Calculated properties

Formula  Case  Method  Remark  Result
S-adsorbed RuAl(110) (θ = 16.0 S/nm², initially adsorbate-free surface)  1.00 nm² cell  r2SCAN+rVV10  a rebuilt layer, which a real surface needn't reach; r2SCAN+rVV10's magnetism here may be an artefact  mean Bader charge before the modification (lifted surface Al bonded to 3 S of the added atoms) 1.72 e; mean Bader charge after the modification (lifted surface Al bonded to 3 S of the added atoms) 2.21 e; mean length of the intact back bonds to Ru before the modification (lifted surface Al bonded to 3 S of the added atoms) 2.578 Å; mean length of the intact back bonds to Ru after the modification (lifted surface Al bonded to 3 S of the added atoms) 2.652 Å
self-trapped holes (a peroxide at charge +2) in amorphous Ga2O3  on atoms within a few Å of an O site at the top of the valence band, originally bonded to Ga at 1.84 Å, Ga at 1.92 Å, Ga at 2.11 Å, Fermi level at the conduction band minimum, against the perfect film  DFT-HSE06  a learned potential made the glass; not checked against measurements, and a related check on crystals missed; a single hole may be bound too weakly; one site in one model; a lower form of another sort isn't counted  formation energy (charge +1) 2.84 eV
polar orthorhombic (Pca21) ZrO2 with N on 3.12% of the anion sites and compensating vacancies on 1.56% of the O sites  (111) film at -2% biaxial strain, Zr32O61N2 cell, single domain, axis 1 the long one and 3 along the polarization as counted from fluorite  DFT (LDA)  not checked against measurements  piezoelectric constant d33,f of a clamped film (along its normal) -2.92 pm/V
cleavage of the InCl–H2O bond in gas-phase InCl(OH2)  -  B2GP-PLYP-D3(BJ)//ωB97X-D3(BJ)  not checked against measurements  bond dissociation energy at 0 K 0.36 eV
an isolated pair of neutral Cl atoms  lowest electronic state found, spin-unrestricted  scalar-relativistic MP2  less sure, as one determinant describes the pair poorly; unlike r2SCAN's  net number of unpaired spins (0.25 Å apart) 0.00; net number of unpaired spins (0.3 Å apart) 0.00
diffusion of the Ti vacancy in bulk rock-salt TiN  -  DFT-r2SCAN  not checked against measurements  migration barrier 3.87 eV
pair of neutral Mo and Ta atoms in vacuum  lowest electronic state found, positive if the Ta end is positive  scalar-relativistic r2SCAN  -  dipole moment (0.8 Å apart) -0.79 D; dipole moment (0.9 Å apart) -0.25 D; dipole moment (1 Å apart) -0.09 D; dipole moment (1.1 Å apart) -0.16 D; dipole moment (1.2 Å apart) -0.46 D; dipole moment (1.3 Å apart) -0.91 D
3-hexyne adsorbed on amorphous HfO2 with 6.7 OH per nm²  coverage 0.84 per nm², intact  r2SCAN+rVV10  not checked against measurements; one small patch, and a learned potential made the glass  adsorption energy (negative if bound) -0.98 eV